| Crystal | Symmetry | Functional | Energy above the convex hull [meV per atom] | Atomization energy per atom [eV atom⁻¹] | Crystallographic density D_x [g/cm³] | ΔE_f with SOC [eV atom⁻¹] |
|---|---|---|---|---|---|---|
| NaSbP2S6 | P2_1 | r2SCAN | 5 | 3.33 | 2.79 | -0.520 |